When an In vacancy near the interface of Al2O3 on As-terminated In0.5Ga0.5As(001) (2.3 Å into the In0.5Ga0.5As from interface 2, the lower As-terminated (001) face of In0.5Ga0.5As against Al2O3, at a site bonded to 4 As) is calculated with r2SCAN meta-GGA (remark: one site in one model; shallow levels aren't counted; the defect moves or rebonds away from this site), the sole stable charge state within the In0.5Ga0.5As band gap is 1 e.